| compound | symmetry | system | method | remark | defect level E(0/-1) − E_v in the most stable orientation, uniaxially stressed along [110] to +1% strain [eV] |
|---|---|---|---|---|---|
| C | Fd-3m, cubic | substitutional silver atom (Ag(C)), ground-state structure at each charge state q | HSE06 | the spin is unsure; it may have changed its form | 3.177 |